Formula & Symmetry & System & measured & Functional & Remark & Result \\
\hline
SnZnSe₂ & R3m & - & - & PBEsol on HSE06 bands with spin–orbit coupling & - & spherically averaged electron mobility μn (300 K) 537.7 cm2/V·s; in-plane (basal) electron mobility at 300 K 515.8 cm2/V·s; electron mobility μe in the c direction at 300 K 581.6 cm2/V·s; Tr(μh)/3 at T = 300 K 124.6 cm2/V·s; basal-plane μp at 300 K 69.28 cm2/V·s; μh along c at 300 K 235.3 cm2/V·s \\
Al2Se3 & P3m1 & - & - & PBEsol on HSE06 bands with spin–orbit coupling & - & spherically averaged electron mobility μn (300 K) 124.2 cm2/V·s; in-plane (basal) electron mobility at 300 K 139.5 cm2/V·s; electron mobility μe in the c direction at 300 K 93.51 cm2/V·s \\
InPS₄ & I4̄ & - & - & PBEsol on HSE06 bands with spin–orbit coupling & - & spherically averaged electron mobility μn (300 K) 58.76 cm2/V·s; in-plane (basal) electron mobility at 300 K 63.82 cm2/V·s; electron mobility μe in the c direction at 300 K 48.65 cm2/V·s; μe along the stress axis at 300 K 48.65 cm2/V·s; μn (⊥ stress, avg., 300 K) 63.82 cm2/V·s; Tr(μh)/3 at T = 300 K 19.44 cm2/V·s \\
1T-HfS₂ & - & sheared by +1.2% between the [11̄00] and [112̄0] axes & - & PBEsol on HSE06 bands with spin–orbit coupling & - & spherically averaged electron mobility μn (300 K) 29.13 cm2/V·s; Tr(μh)/3 at T = 300 K 21.98 cm2/V·s \\
BSe & R3̄m & biaxially strained by +1% in the (0001) plane & - & PBEsol on HSE06 bands with spin–orbit coupling & - & spherically averaged electron mobility μn (300 K) 404.4 cm2/V·s; mean μe in the strained plane at 300 K 440.7 cm2/V·s; out-of-plane component of the electron mobility μn under in-plane strain (300 K) 331.9 cm2/V·s; in-plane averaged hole mobility μh (strained plane, T = 300 K) 227.9 cm2/V·s \\
In₂AlN₃ & P3̄m1 & biaxially strained by -1.6% in the (0001) plane & - & PBEsol on HSE06 bands with spin–orbit coupling & - & spherically averaged electron mobility μn (300 K) 1389 cm2/V·s; mean μe in the strained plane at 300 K 1329 cm2/V·s; out-of-plane component of the electron mobility μn under in-plane strain (300 K) 1507 cm2/V·s; Tr(μh)/3 at T = 300 K 32.51 cm2/V·s; in-plane averaged hole mobility μh (strained plane, T = 300 K) 37.30 cm2/V·s; μp normal to the strained plane at 300 K 22.93 cm2/V·s \\
ordered Si₀.₅Ge₀.₅ & P6̄m2 & - & - & PBEsol on HSE06 bands with spin–orbit coupling & doubtful & spherically averaged electron mobility μn (300 K) 249.0 cm2/V·s; in-plane (basal) electron mobility at 300 K 270.9 cm2/V·s; electron mobility μe in the c direction at 300 K 205.2 cm2/V·s; Tr(μh)/3 at T = 300 K 4628 cm2/V·s; basal-plane μp at 300 K 5912 cm2/V·s \\
ordered Mg₀.₅Zn₀.₅O & R3̄m & - & - & PBEsol on HSE06 bands with spin–orbit coupling & - & spherically averaged electron mobility μn (300 K) 219.7 cm2/V·s; in-plane (basal) electron mobility at 300 K 219.6 cm2/V·s; electron mobility μe in the c direction at 300 K 219.9 cm2/V·s; μe along the stress axis at 300 K 219.9 cm2/V·s; μn (⊥ stress, avg., 300 K) 219.6 cm2/V·s \\
ordered Mg₀.₅Cd₀.₅Te & P4̄m2 & - & - & PBEsol on HSE06 bands with spin–orbit coupling & doubtful & spherically averaged electron mobility μn (300 K) 554.6 cm2/V·s; in-plane (basal) electron mobility at 300 K 562.4 cm2/V·s; electron mobility μe in the c direction at 300 K 539.1 cm2/V·s; mean μe in the strained plane at 300 K 562.4 cm2/V·s; out-of-plane component of the electron mobility μn under in-plane strain (300 K) 539.1 cm2/V·s; Tr(μh)/3 at T = 300 K 49.00 cm2/V·s \\
ZnWN₂ & P6₃/mmc & biaxially strained by -1.5% in the (101̄0) plane & - & PBEsol on HSE06 bands with spin–orbit coupling & - & spherically averaged electron mobility μn (300 K) 111.5 cm2/V·s; mean μe in the strained plane at 300 K 120.4 cm2/V·s; out-of-plane component of the electron mobility μn under in-plane strain (300 K) 93.63 cm2/V·s; Tr(μh)/3 at T = 300 K 90.39 cm2/V·s; in-plane averaged hole mobility μh (strained plane, T = 300 K) 84.92 cm2/V·s; μp normal to the strained plane at 300 K 101.3 cm2/V·s \\
cinnabar (HgS) & P3221 & +0.75% uniaxial strain along [0001] & unstrained HgS (cinnabar (trigonal), P3121): electron mobility = 50 cm²/(V s) & PBEsol on HSE06 bands with spin–orbit coupling & - & spherically averaged electron mobility μn (300 K) 46.75 cm2/V·s; μe along the stress axis at 300 K 63.19 cm2/V·s; μn (⊥ stress, avg., 300 K) 38.52 cm2/V·s \\
AgBS2 & I-42d & - & - & PBEsol on HSE06 bands with spin–orbit coupling & - & spherically averaged electron mobility μn (300 K) 259.6 cm2/V·s; in-plane (basal) electron mobility at 300 K 242.2 cm2/V·s; electron mobility μe in the c direction at 300 K 294.3 cm2/V·s; Tr(μh)/3 at T = 300 K 30.48 cm2/V·s; basal-plane μp at 300 K 35.13 cm2/V·s; μh along c at 300 K 21.17 cm2/V·s \\
ordered In₀.₅Ga₀.₅S & R3m & biaxially strained by -1% in the (0001) plane & - & PBEsol on HSE06 bands with spin–orbit coupling & - & spherically averaged electron mobility μn (300 K) 450.0 cm2/V·s; mean μe in the strained plane at 300 K 444.6 cm2/V·s; out-of-plane component of the electron mobility μn under in-plane strain (300 K) 460.9 cm2/V·s; Tr(μh)/3 at T = 300 K 57.43 cm2/V·s; in-plane averaged hole mobility μh (strained plane, T = 300 K) 15.06 cm2/V·s; μp normal to the strained plane at 300 K 142.2 cm2/V·s \\
Al2NP & Cm & -2% uniaxial strain along [100] & - & PBEsol on HSE06 bands with spin–orbit coupling & - & spherically averaged electron mobility μn (300 K) 499.7 cm2/V·s; μe along the stress axis at 300 K 405.0 cm2/V·s; μn (⊥ stress, avg., 300 K) 547.1 cm2/V·s; Tr(μh)/3 at T = 300 K 95.36 cm2/V·s; hole mobility along the stress direction at 300 K 43.71 cm2/V·s; average hole mobility perpendicular to the stress at 300 K 121.2 cm2/V·s \\
CsSrAs & P4/nmm & - & - & PBEsol on HSE06 bands with spin–orbit coupling & - & spherically averaged electron mobility μn (300 K) 121.0 cm2/V·s; in-plane (basal) electron mobility at 300 K 121.3 cm2/V·s; electron mobility μe in the c direction at 300 K 120.2 cm2/V·s \\
ordered Sc₀.₅Al₀.₅N & Pmmn & +1.5% axial strain in the [100] direction & - & PBEsol on HSE06 bands with spin–orbit coupling & - & spherically averaged electron mobility μn (300 K) 238.6 cm2/V·s; μe along the stress axis at 300 K 233.1 cm2/V·s; μn (⊥ stress, avg., 300 K) 241.4 cm2/V·s; Tr(μh)/3 at T = 300 K 154.5 cm2/V·s; hole mobility along the stress direction at 300 K 111.0 cm2/V·s; average hole mobility perpendicular to the stress at 300 K 176.3 cm2/V·s \\
Zn3S2Se & R3m & +4.5% biaxial strain in the (0001) plane & - & PBEsol on HSE06 bands with spin–orbit coupling & - & spherically averaged electron mobility μn (300 K) 399.2 cm2/V·s; mean μe in the strained plane at 300 K 399.4 cm2/V·s; out-of-plane component of the electron mobility μn under in-plane strain (300 K) 399.0 cm2/V·s; Tr(μh)/3 at T = 300 K 29.52 cm2/V·s; in-plane averaged hole mobility μh (strained plane, T = 300 K) 37.18 cm2/V·s; μp normal to the strained plane at 300 K 14.20 cm2/V·s \\
ZrSSe & P3m1 & - & - & PBEsol on HSE06 bands with spin–orbit coupling & - & spherically averaged electron mobility μn (300 K) 30.67 cm2/V·s; in-plane (basal) electron mobility at 300 K 38.17 cm2/V·s; electron mobility μe in the c direction at 300 K 15.67 cm2/V·s; Tr(μh)/3 at T = 300 K 69.73 cm2/V·s; basal-plane μp at 300 K 89.89 cm2/V·s; μh along c at 300 K 29.41 cm2/V·s \\
ordered Mg₀.₇₅Zn₀.₂₅O & Cmmm & biaxially strained by +1.2% in the (001) plane & - & PBEsol on HSE06 bands with spin–orbit coupling & - & spherically averaged electron mobility μn (300 K) 228.7 cm2/V·s; mean μe in the strained plane at 300 K 234.0 cm2/V·s; out-of-plane component of the electron mobility μn under in-plane strain (300 K) 217.9 cm2/V·s \\
B₄P₃Sb & Amm2 & +0.75% axial strain in the [100] direction & - & PBEsol on HSE06 bands with spin–orbit coupling & doubtful & spherically averaged electron mobility μn (300 K) 810.0 cm2/V·s; μe along the stress axis at 300 K 1007 cm2/V·s; μn (⊥ stress, avg., 300 K) 711.2 cm2/V·s; Tr(μh)/3 at T = 300 K 2188 cm2/V·s; hole mobility along the stress direction at 300 K 3980 cm2/V·s; average hole mobility perpendicular to the stress at 300 K 1292 cm2/V·s \\
γ-P₃N₅ & - & -3% axial strain in the [100] direction & - & PBEsol on HSE06 bands with spin–orbit coupling & doubtful & spherically averaged electron mobility μn (300 K) 38.41 cm2/V·s; μe along the stress axis at 300 K 52.68 cm2/V·s; μn (⊥ stress, avg., 300 K) 31.28 cm2/V·s; Tr(μh)/3 at T = 300 K 37.52 cm2/V·s; average hole mobility perpendicular to the stress at 300 K 45.97 cm2/V·s \\
TiSiC2 & R3m & - & - & PBEsol on HSE06 bands with spin–orbit coupling & doubtful & spherically averaged electron mobility μn (300 K) 83.18 cm2/V·s; in-plane (basal) electron mobility at 300 K 90.86 cm2/V·s; electron mobility μe in the c direction at 300 K 67.80 cm2/V·s; μe along the stress axis at 300 K 67.80 cm2/V·s; μn (⊥ stress, avg., 300 K) 90.86 cm2/V·s \\
TeO₃ & R3̄c & biaxially strained by +2.4% in the (0001) plane & - & PBEsol on HSE06 bands with spin–orbit coupling & - & spherically averaged electron mobility μn (300 K) 82.50 cm2/V·s; mean μe in the strained plane at 300 K 74.26 cm2/V·s; out-of-plane component of the electron mobility μn under in-plane strain (300 K) 98.98 cm2/V·s \\
Ge₂Si & I4₁/amd & - & - & PBEsol on HSE06 bands with spin–orbit coupling & doubtful & spherically averaged electron mobility μn (300 K) 955.2 cm2/V·s; in-plane (basal) electron mobility at 300 K 1260 cm2/V·s; mean μe in the strained plane at 300 K 803.0 cm2/V·s; out-of-plane component of the electron mobility μn under in-plane strain (300 K) 1260 cm2/V·s \\